DFT results

the barium hafnium arsenide BaHfAs2 (space group R-3m, No. 166) was studied in PBEsol, where its V/N equals 25.5 Å^3/atom.
intermetallic ZrNbGa (space group P4/nmm, No. 129) was studied in SevenNet-l3i5 (machine-learned potential), where its V/N equals 19.1 Å^3/atom.